Simulation summary

PbBr<sub>2</sub> (No. 186), ultrathin sheet, 3 monolayers
functional: r²SCAN+rVV10
remark: doubtful
CBM depth below vacuum: 4.14 eV

GeIn2Te4 (R3m), sheet, 2 layers
functional: r²SCAN+rVV10
remark: doubtful
work function: 5.27 eV

ordered In<sub>0.4</sub>Ga<sub>0.6</sub>As (No. 5)
functional: PET-MAD-S 1.6 (machine-learned potential)
θ<sub>D</sub> from the mean sound velocity: 284.0 K

Si<sub>2</sub>CN<sub>4</sub> (No. 41)
functional: HSE06@PBE
calculated E<sub>g</sub>^dir: 5.791 eV

WS<sub>2</sub>, V<sub>S</sub><sup>0</sup> center in a sheet, supercell size: 36 atoms, chemical potential limit: W-rich
functional: PBE
remark: doubtful: it includes the strain energy of another functional's geometry
ΔE<sub>f</sub>: 1.45 eV

LiGaTaS<sub>4</sub> (No. 74)
functional: PBE
calculated electronic band gap: 0.00 eV

WMoS<sub>2</sub>Se<sub>2</sub> (No. 8), ultrathin sheet, 1L nanosheet
functional: PBE+D3(BJ)
enthalpy of formation: -0.70 eV/atom

In<sub>2</sub>Al<sub>3</sub>P<sub>2</sub>As<sub>3</sub> (No. 160)
functional: PBE
compression modulus: 64 GPa

SnGeSi (No. 6), V<sub>Sn</sub><sup>0</sup> center (next to 2 Ge, 1 Si and 1 Sn), 24-atom supercell, elemental reference states
functional: PET-OMAD-S (machine-learned potential)
ΔE<sub>f</sub>: 2.16 eV

vacancy-ordered double perovskite Cs<sub>2</sub>TeI<sub>6</sub>, Se<sub>Te</sub> center, 1/4 substitution
functional: r²SCAN
calculated largest spacing between adjacent energy levels near the Fermi level: 1.388 eV
calculated electronic gap between occupied and empty levels: 1.388 eV
experiment: undoped Cs2TeI6 (Fm-3m): optical gap 1.59 eV (approximate, UV-visible diffuse reflectance)

Cs<sub>2</sub>CoNiCl<sub>6</sub> (No. 164), V<sub>Cl</sub><sup>0</sup> center, 30-atom supercell, elemental reference states
functional: PBEsol
remark: doubtful: it includes the strain energy of another functional's geometry
ΔE<sub>f</sub>: 2.19 eV

Pd<sub>2</sub>Ni<sub>5</sub> (100) surface (No. 12), film 12.0 angstroms in thickness
functional: PBEsol
work function: 4.77 eV

ordered Mg<sub>0.2</sub>Zn<sub>0.8</sub>O (No. 160), V<sub>O</sub><sup>0</sup> center (site 3 of 5), 30-atom supercell, elemental reference states
functional: PBEsol
ΔE<sub>f</sub>: 4.39 eV

InGaO<sub>3</sub> (No. 155)
functional: SevenNet-0 (machine-learned potential)
largest normal-mode wavenumber at the simulation cell's Brillouin-zone center: 600.3 cm⁻¹

HfPN<sub>3</sub> (No. 38), As<sub>P</sub> center, 1/6 substitution
functional: r²SCAN
a-axis length: 2.983 Å
b-axis length: 5.509 Å
lattice parameter c: 8.757 Å
⟨d<sub>NN</sub>⟩ (dopant site, 4-fold coordination): 1.814 Å
volume change per atom: 1.750 %

K<sub>2</sub>HgAs (No. 194)
functional: PBEsol
density of states within about 0.2 eV of the Fermi energy: 0.684 states/eV per atom

ordered Hf<sub>0.5</sub>Zr<sub>0.5</sub> (No. 187)
functional: PW91
density of states within about 0.2 eV of the Fermi energy: 0.896 states/eV per atom
⟨v<sub>F</sub>⟩: 3.333 10⁵ m/s

rutile GeO<sub>2</sub> (100) surface (No. 136), film 11.1 angstroms in thickness
functional: PBEsol
surface energy σ: 1.05 J m-2

ZrNCl, V<sub>Zr</sub><sup>0</sup> center in a sheet, calculated in a cell of 24 atoms
functional: PBE0@PBE
remark: doubtful
VBM depth below vacuum: 7.68 eV

ordered Mg<sub>0.5</sub>Cd<sub>0.5</sub>Te (No. 115)
functional: HSE06@PBE
calculated largest spacing between adjacent energy levels near the Fermi level: 2.131 eV
calculated electronic gap between occupied and empty levels: 2.131 eV

PbCdSeTe (R3m), (11-20) surface, 6.4 Å film
functional: r²SCAN
average nearest-neighbour interatomic distance: 2.760 Å
slab thickness d between the centres of the outermost atoms: 5.275 Å
minimum atomic pair distance r<sub>min</sub>: 2.630 Å

Bi<sub>2</sub>InSbTe<sub>6</sub>, V<sub>Te</sub><sup>0</sup> center (site 5 of 6) in a sheet, calculated in a cell of 20 atoms
functional: LDA
remark: doubtful
CBM depth below vacuum: 4.88 eV

ordered Si<sub>0.5</sub>Ge<sub>0.5</sub> (No. 156), V<sub>Si</sub><sup>0</sup> center (site 3 of 4), supercell size: 32 atoms, chemical potential limit: Ge-rich
functional: PBEsol
remark: doubtful
ΔE<sub>f</sub>: 2.45 eV

GeSi<sub>2</sub>N<sub>4</sub> (010) surface (No. 11), film 4.4 angstroms in thickness
functional: PBEsol
CBM depth below vacuum: 5.18 eV

ReO3-type AlF<sub>3</sub>
functional: vdW-DF-cx
electron effective mass: 0.61 mₑ

HfZrS<sub>3</sub>Se (No. 6)
functional: PBE+D3(BJ)
remark: doubtful
electron effective mass: 0.54 mₑ

MnSb<sub>2</sub>F<sub>12</sub> (No. 2), ultrathin sheet, 1L nanosheet
functional: LDA
VBM depth below vacuum: 8.46 eV

Co (110) surface (No. 225), film 3.7 angstroms in thickness
functional: PBEsol
density of states within about 0.2 eV of the Fermi energy: 1.516 states/eV per atom
spin polarization ratio near the Fermi energy: -80.49 %
largest atomic spin magnetic moment: 1.876 Bohr magnetons

GeSi4 (C2/m)
functional: PBEsol
calculated largest spacing between adjacent energy levels near the Fermi level: 0.447 eV
calculated electronic gap between occupied and empty levels: 0.447 eV
experiment: Si0.8Ge0.2 (alloy, amorphous): optical gap 1.62 eV (film, hydrogenated (a-Si1-xGex:H), glow discharge)

RuCuAl (No. 69), V<sub>Cu</sub><sup>0</sup> center, calculated in a cell of 24 atoms
functional: PBE
density of states within about 0.4 eV of the Fermi energy: 0.657 states/eV per atom

InSbSeTe<sub>2</sub> (No. 160), ultrathin sheet, 3 monolayers
functional: PBE+D3(BJ)
remark: doubtful
work function: 4.22 eV

HfOs<sub>2</sub> (No. 194), Zr<sub>Hf</sub> center, 1/12 substitution
functional: r²SCAN
density of states within about 0.4 eV of the Fermi energy: 0.826 states/eV per atom